Calculated properties

* amorphous In-Zn-O with In:Zn = 1:2, Zn atom (bonded to 3 O; to 4 O without the defect; 1.62 Å from the defect) at an O vacancy (charge 0; the missing O was bonded to 1 In and 2 Zn; nearest metals Zn at 1.6 Å, Zn at 1.6 Å, In at 1.9 Å, Zn at 3.3 Å and Zn at 3.4 Å): LAK on r²SCAN geometries (remark: such values missed their lab check; a learned potential made the glass) ⁶⁷Zn quadrupolar coupling constant C_Q 30.9 MHz
* amorphous Ga-Zn oxide (Ga:Zn = 1:5), Zn atom (bonded to 4 O; 3.75 Å from the defect) at interstitial H (charge -1; as H on metal; nearest metals Zn at 1.8 Å, Zn at 1.8 Å, Zn at 2.6 Å, Zn at 2.8 Å and Zn at 2.8 Å): LAK on r²SCAN geometries (remark: such values missed their lab check; a learned potential made the glass; usually not the lowest form at this charge) ⁶⁷Zn quadrupolar coupling constant C_Q -19.4 MHz